Compound; Space group; Theory; Result
monoclinic La8Zn2In; C2/m, monoclinic; DFT-r2SCAN; "interband ε2 (3 eV) 8.8; interband ε2 (5 eV) 4.9"
Aurivillius-phase barium bismuth tantalate; I4/mmm, tetragonal; DFT-r2SCAN; distance to the next valence band 0.00 eV
triclinic Cr2Ti3Sb(PO4)6; P1, triclinic; r²SCAN+U; volume 13 Å³ per atom
hexagonal Nb2CSe; P63/mmc, hexagonal; DFT-r2SCAN; "unscreened plasma energy of free electrons 4.11 eV; least unscreened plasma energy over polarisations 2.57 eV; lowest plasmon 21.90 eV; plasmonic quality −ε1/ε2 at 633 nm 0.22; sunlight absorbed by an opaque piece 43 %; daylight through a 10 nm film 29 %"